Simulation summary

formula & case & functional & remark & ΔBE(Ta 4f7/2) vs. the substrate peak [eV] \\
\hline
adsorbate-free cubic-phase TaN(100) with structural distortion & surface Ta atom (bonded to 5 N, and to O of the adsorbate; 0.6 Å below the adsorbate-free surface's top heavy atom; one of 2 alike) beside reacted HCOOH (split into CHO2 (on Ta) and H (on N)), at a coverage of 0.65/nm² & PBEsol ΔSCF on r2SCAN+rVV10 geometries & its lab check passed, but had no case like this; the thin slab distorts; the surface is metastable, as it has a lower form; the slab is probably too thin, so it may be 0.4 eV off; other products may be lower & -0.03 \\